DFT results

crystal; system; theory; remark; result
amorphous SiO2 with 4.1 OH per nm²; "reaction O-H* + O-PO(OMe)2* → (O)2PO(OMe)* + MeOH (later ligand exchange; following O-H* + PO(OMe)3 → O-PO(OMe)2* + MeOH; the grafted P is bonded to one O of the surface), 1.45 nm² cell"; transition-state theory on HSE06-D3(BJ)//r2SCAN+rVV10 with a ωB97M-V cluster correction; "r2SCAN+rVV10 missed its lab check on barriers; one patch of a glass that a learned potential made"; "log₁₀(k/s⁻¹) for barrier crossing at 100 °C -20.4; log₁₀(k/s⁻¹) for barrier crossing at 200 °C -13.7; log₁₀(k/s⁻¹) for barrier crossing at 300 °C -9.4; log₁₀(k/s⁻¹) for barrier crossing at 400 °C -6.3"
(111)-oriented germanium in which every top surface atom carries one H atom; etch step (*Ge)3Ge(OH) + H2O(g) + H2O(g) → (*Ge)2Ge(OH)2 + *GeH + H2O(g) (H2O breaking the Ge-Ge back bond, with a second H2O as the proton's relay), 1.25 nm² slab model; transition-state theory on HSE06-D3(BJ)//r2SCAN+rVV10 with a ωB97M-V cluster correction; r2SCAN+rVV10 missed its lab check on barriers; "log₁₀ of the surface reaction rate constant k (s⁻¹) from the adsorbed state at 25 °C -35.8; log₁₀ of the surface reaction rate constant k (s⁻¹) from the adsorbed state at 250 °C -15.7; log₁₀ of the surface reaction rate constant k (s⁻¹) from the adsorbed state at 600 °C -5.0"
otherwise H-covered Si(001) with a (2×1) reconstruction; reaction P(SiH3)3(g) → P(SiH3)2* + SiH3* (dissociative adsorption) at neighbouring atoms of two dimers in one row (bare Si and bare Si), lateral cell area of 2.36 nm²; transition-state theory on HSE06-D3(BJ)//r2SCAN+rVV10; "r2SCAN+rVV10 missed its lab check on barriers; a lower path may exist"; "log10 k (s⁻¹) for barrier crossing from the adsorbed state, 400 °C 11.9; log10 k (s⁻¹) for barrier crossing from the adsorbed state, 600 °C 12.1; log10 k (s⁻¹) for barrier crossing from the adsorbed state, 800 °C 12.2; log10 k (s⁻¹) for barrier crossing from the adsorbed state, 1000 °C 12.2"
β-phase Si3N4(0001) at coverages of 6.0 NH2 nm⁻² and 6.0 NH nm⁻²; "reaction Ta-N-H* + AlMe3 → Ta-N-AlMe2* + CH4 (next cycle's ligand exchange; following N-H* + TaCl5 → N-TaCl4* + HCl and then N-TaCl4* + NH3 → N-TaCl3(NH2)* + HCl and then N-TaCl3(NH2)* + NH3 → N-TaCl2(NH2)2* + HCl and then N-TaCl2(NH2)2* + NH3 → N-TaCl(NH2)3* + HCl and then N-TaCl(NH2)3* + NH3 → N-Ta(NH2)4* + HCl; the grafted Ta is bonded to one NH of the surface), lateral cell size 1.50 nm²"; transition-state theory on rev-vdW-DF2//r2SCAN+rVV10; "r2SCAN+rVV10 missed its lab check on barriers; this method's largest rise lies between other states"; "log10 k (s⁻¹) from an intermediate, T = 100 °C 0.1; log10 k (s⁻¹) from an intermediate, T = 200 °C 2.9; log10 k (s⁻¹) from an intermediate, T = 300 °C 4.7; log10 k (s⁻¹) from an intermediate, T = 400 °C 6.0"